Calculated properties

HSE06 predicts that a neutral missing tin atom in HfRhSn (No. 190) (cell size N$_{atoms}$ = 36) has a density of electronic states g(E) within roughly 0.4 eV on either side of the Fermi level of 0.337 states/eV per atom.

optPBE-vdW gives Mg$_3$WO$_6$ (No. 148) a calculated largest energy gap near the Fermi level of 3.464 eV and a calculated HOMO-LUMO energy gap ΔE$_{HL}$ of 3.464 eV.

rVV10 predicts that a 2D slab of TaNi$_2$Te$_2$ (No. 62) (2 monolayers) has a WF of 4.46 eV.

HSE06 predicts that the (100) SrNiGe$_3$ surface (No. 107) (film 6.5 angstroms in thickness) (remark: doubtful: it includes the strain energy of another functional's geometry) has a specific surface energy of 0.84 J/m².

HSE06 gives Sb substituting for Sn (8-fold site) in Sr5Sn3 (Fmmm) (1 in 12) (remark: doubtful) a net magnetic moment of the simulation cell (spin only) of 0.250 μB and a max. atomic spin moment m$_s$ of 0.004 μB.

PBEsol+SOC gives the (110) surface of CsCl-type NpAs (Pm-3m) (9.7 Å film) a specific surface energy of 1.03 J/m².

HSE06 gives a (001)-oriented film of Pb$_8$Te (thickness t ≈ 10 Å) (remark: doubtful: this k-mesh is coarse for a metal) a WF of 3.85 eV.

r2SCAN+SOC predicts that lutetium replacing niobium in A15 Nb$_3$Au (site fraction 1/24) (remark: doubtful: it includes the strain energy of another functional's geometry) has a substitution energy of -0.10 eV.

PBEsol gives a neutral missing copper atom in Co$_2$NiCu (No. 156) (cell size N$_{atoms}$ = 36) a density of electronic states g(E) within roughly 0.4 eV on either side of the Fermi level of 0.915 states/eV per atom, a spin polarization near E$_F$ of -53.91 % and a max. atomic spin moment m$_s$ of 1.675 μB.

r2SCAN+D3(BJ) gives the (100) Cs$_4$RhO$_4$ surface (No. 87) (film 8.6 angstroms in thickness) (remark: not the ground state) a specific surface energy of 0.48 J/m².

vdW-DF3-opt2 predicts that a 2D slab of AuHS (No. 39) (1-layer) has a calculated energy band gap of 1.59 eV.

LDA predicts that ZrV$_2$Te$_6$ (No. 12) (remark: doubtful: it includes the strain energy of another functional's geometry) has a formation energy per atom of -0.44 eV/atom.